Calculations on a-InGaZnO (In:Ga:Zn = 2:1:1) with one O atom replaced by N (in place of an O atom that was bonded to four In atoms at 2.10, 2.17, 2.19 and 2.38 Å) with DD-PBE0 (remark: a learned potential made the glass; not checked against measurements, and a related check on crystals missed; a single hole may be bound too weakly; one site in one model) yield a (0/-) acceptor level below the conduction band of 1.45 eV and a (0/-) acceptor level above the valence band of 1.86 eV.

Calculations on a Cl atom (bonded to S, and to Si of the surface; one of 2 alike) of intact adsorbed SOCl2 on bare Si(100) slab with p(2×2) dimer buckling (surface coverage 0.85 nm⁻²) with r2SCAN ΔSCF on r2SCAN+rVV10 geometries (remark: not checked against measurements; at best metastable, as a reacted form is lower; a bond of the surface opens) yield an initial-state contribution to the chlorine 2p3/2 chemical shift from chlorine bonded to sulfur in SOCl2 vapour of 0.35 eV.

With DFT (r2SCAN), we obtain for Vac(Si)-mediated P(Si) diffusion in 4H-carborundum in P6_3mc, No. 186 (path: the lowest for long-range travel within one plane, charge +1) (remark: a change of spin could lower the barrier; not checked against measurements) an activation energy for migration of 5.47 eV.

Calculations on NiHf4P in P4/mcc, No. 124 (cell and coordinates from the r²SCAN meta-GGA) with r2SCAN + SOC yield a Fermi velocity averaged over the Fermi surface of 3.07 ×10⁵ m/s.

With DD-PBE0 on HSE06 geometries, we obtain for a C–C defect pair (C(O)–C(Si)) in α-quartz silicon(IV) oxide in P3_221, No. 154 (charge -1, spin 1/2, about C1 symmetry, nucleus: C with 3 O at 1.39 to 1.42 Å and 1 C at 1.50 Å, part of the defect, 1.5 Å from the atom with the most spin) (remark: this charge is never the stable one) a ¹³C Fermi contact term a of -33.6 MHz, a ¹³C anisotropic hyperfine parameter b (A∥ = a + 2b) of 1.55 MHz and a N↑ − N↓ in the atom's Voronoi cell of 0.006 electrons.

Calculations on the gas-phase reaction Rh(EtCp)(chd) → Rh(chd) + EtCp (chd: 1,3-cyclohexadiene) with PBE0-D3(BJ) yield a shortest Rh–C bond distance to the departing ligand in the reactant of 2.192 Å, an upper end of the range of Rh–C distances to the leaving ligand in the optimized reactant structure of 2.269 Å, a total Mayer-Wiberg bond order to the leaving ligand of 1.15, a net charge on the dissociating ligand in the undissociated reactant from Bader analysis of -0.24 e and an electronic dissociation energy with fragments kept at their geometries in the reactant of 486 kJ mol⁻¹.

With ωB97X-D3(BJ), we obtain for the gas-phase silylation Rh(C2H4)2Cp + SiH4 → Rh(C2H4)2(SiH3) + CpH a Rh-Si distance (new bond, first product) of 2.22 Å, a Mayer bond order (MBO) of the newly formed Rh–Si bond in the first product of 1.11, a Hirshfeld partial charge on the Rh atom of the first product of 0.26 e, a new H–C bond length in the second product of 1.11 Å and a MBO of the newly formed H–C bond in product 2 of 0.92.

With r2SCAN+rVV10, we obtain for Al substituting for In in free-standing monolayer InSe (remark: the carrier is lower when delocalised; such values missed their lab check) a (2+/+) double donor level above the valence band of -0.91 eV, a (2+/+) double donor level below the conduction band of 2.99 eV and a defect level ε(+2/+1) with respect to the vacuum level of -7.18 eV.

Calculations on an In atom (bonded to 4 O; 2.49 Å from the defect) at an O vacancy holding two H (charge 0; as two H on metals; the missing O was bonded to 3 In; nearest metals In at 1.7 Å, In at 2.3 Å, In at 2.3 Å, In at 3.1 Å and In at 3.6 Å) in amorphous In-Ga-Zn oxide (In:Ga:Zn = 10:1:1) with LAK on r2SCAN geometries (remark: such values missed their lab check, which had only other elements; a learned potential made the glass) yield a ¹¹⁵In quadrupole coupling C_Q (eQV_zz/h) of 329 MHz.

Calculations on interstitial Mg in Si2ON2 in Cmc21 with DFT (r2SCAN) (remark: this charge state isn't settled) yield a magnesium Bader net charge at a total defect charge of -2 of 1.75 e.

Calculations on an ordered monolayer of the amine C4H11N (R-NH2 → RNH2*, R = butyl) on bare monoclinic HfO2(-111) substrate with r2SCAN+rVV10 on rev-vdW-DF2 geometries (remark: this kind of calculation missed its lab check) yield a surface coverage giving the lowest energy per molecule, out of 2.29 and 4.58 of 2.29 molecules/nm².

With CCSD(T)//ωB97X-D3(BJ), we obtain for the gas-phase DEA reaction SbOBr + e⁻ → SbO + Br⁻ (remark: not checked against measurements) an Eth (thermochemical, 0 K) of -0.45 eV.